Simulation summary

harmonic transition-state theory on optB88-vdW//rev-vdW-DF2 gives the bond-breaking step HCOOH* → HCO* + OH* on Mo(110) with a pre-adsorbed (EtCp) layer of 2.3 nm⁻² (A = 1.75 nm²) (remark: the same calculation in rev-vdW-DF2 missed its lab check on clean surfaces' barriers) a log10 of the forward rate constant in s⁻¹ (200 °C) of 9.2, a log10 of the forward rate constant in s⁻¹ (300 °C) of 9.9, a log10 of the forward rate constant in s⁻¹ (400 °C) of 10.4 and a log10 of the backward rate constant in s⁻¹ (300 °C, per site at unit coverages) of -2.0.